Computed values

alpha-quartz SiO2 (P3221), interstitial Si, charge +3, spin 1/2, about C1 symmetry, nucleus: O with 2 Si at 1.58 to 1.67 Å, 1.58 Å from the atom with the most spin / DD-PBE0 on HSE06 geometries (remark: this charge is never the stable one) / isotropic ¹⁷O hyperfine coupling a: -76.3 MHz / axial ¹⁷O hyperfine coupling b (A∥ = a + 2b): -8.96 MHz / quadrupole coupling eQVzz/h of ¹⁷O: -5.28 MHz / net spin on the atom (in its Voronoi cell): 0.046 electrons
monoclinic hafnium oxide, V_Hf center, charge -1, spin 1/2, about C1 symmetry, nucleus: O with 3 Hf at 2.06 to 2.09 Å, 2.89 Å from the atom with the most spin / PBEsol on HSE06 geometries (remark: the state is in doubt) / isotropic ¹⁷O hyperfine coupling a: -3.70 MHz / axial ¹⁷O hyperfine coupling b (A∥ = a + 2b): -3.41 MHz / quadrupole coupling eQVzz/h of ¹⁷O: 0.78 MHz / net spin on the atom (in its Voronoi cell): 0.020 electrons
InGaZnO4 (P2/m), Co on Ga's site, Ga and Zn ordered in rows, charge 0, spin 2, about Cs symmetry, nucleus: O with 1 Ga at 1.88 Å, 2 Zn at 1.97 Å and 1 Co at 2.16 Å, 2.16 Å from the atom with the most spin / HSE / isotropic ¹⁷O hyperfine coupling a: -9.46 MHz / axial ¹⁷O hyperfine coupling b (A∥ = a + 2b): -3.92 MHz / net spin on the atom (in its Voronoi cell): 0.075 electrons / net s spin on the atom (in its PAW sphere): 0.005 electrons / net p spin on the atom (in its PAW sphere): 0.066 electrons
baddeleyite (zirconia), V_O–V_O complex, charge +1, spin 1/2, on the O site with 4 Zr at a mean 2.21 Å and the O site with 3 Zr at a mean 2.09 Å, about C1 symmetry, nucleus: O with 3 Zr at 2.06 to 2.12 Å, 3.63 Å from the atom with the most spin / HSE / isotropic ¹⁷O hyperfine coupling a: -7.32 MHz / axial ¹⁷O hyperfine coupling b (A∥ = a + 2b): -2.74 MHz / quadrupole coupling eQVzz/h of ¹⁷O: 0.75 MHz / field-gradient asymmetry η: 0.70 / net spin on the atom (in its Voronoi cell): 0.039 electrons / net s spin on the atom (in its PAW sphere): 0.001 electrons
α-alumina (R-3c, rhombohedral), Cu_i center, charge 0, spin 1/2, about C1 symmetry, nucleus: O with 4 Al at 1.87 to 2.00 Å, 1.89 Å from the atom with the most spin / DD-PBE0 on HSE06 geometries (remark: this charge is never the stable one) / isotropic ¹⁷O hyperfine coupling a: -29.6 MHz / axial ¹⁷O hyperfine coupling b (A∥ = a + 2b): -2.47 MHz / quadrupole coupling eQVzz/h of ¹⁷O: 2.87 MHz / net spin on the atom (in its Voronoi cell): 0.017 electrons
HfZrO4 (Pc), C on O's site next to a vacancy of O, polar orthorhombic phase, Hf and Zr in alternate (001) planes, charge -1, spin 1/2, on the O site with 1 Hf and 2 Zr at a mean 2.11 Å and the O site with 2 Hf and 2 Zr at a mean 2.19 Å, about C1 symmetry, nucleus: O with 2 Zr at 2.06 to 2.20 Å and 1 Hf at 2.09 Å, 3.73 Å from the atom with the most spin / PBEsol on HSE06 geometries (remark: this charge is never the stable one) / isotropic ¹⁷O hyperfine coupling a: -5.53 MHz / axial ¹⁷O hyperfine coupling b (A∥ = a + 2b): -2.22 MHz / quadrupole coupling eQVzz/h of ¹⁷O: 1.28 MHz / net spin on the atom (in its Voronoi cell): 0.036 electrons
B4 zinc oxide, Si_Zn–V_Zn complex, charge +1, spin 1/2, about C1 symmetry, nucleus: O with 3 Zn at 2.00 to 2.01 Å, with the most spin / DD-PBE0 on HSE06 geometries / isotropic ¹⁷O hyperfine coupling a: -52.8 MHz / axial ¹⁷O hyperfine coupling b (A∥ = a + 2b): -125 MHz / quadrupole coupling eQVzz/h of ¹⁷O: -13.1 MHz / net spin on the atom (in its Voronoi cell): 0.854 electrons